Computed values

compound & symmetry & theory & energy of mixing from CsSnBiBr6 and CsSnBiI6 in the P-31c structure [meV/atom] \\
\hline
triclinic Cs2Sn2Bi2I3Br9 & P1, triclinic & DFT-PBEsol & -0.805 \\